Calculated properties

Calculations on Cl adsorbed on clean Pd(111), coverage 11.4 nm⁻² (0.79 nm² slab cell) with r2SCAN+rVV10 (remark: a rebuilt layer, which a real surface needn't reach; from a provisional projection; its electronic state is in doubt; r2SCAN+rVV10's magnetism here may be an artefact) yield an average ICOHP of the intact Pd–Pd back bonds before surface modification, for a lifted surface Pd that binds 4 added Cl of -0.96 eV and an avg. ICOHP, intact back bonds to Pd (modified surface, lifted surface Pd bonded to 4 added Cl) of -0.17 eV.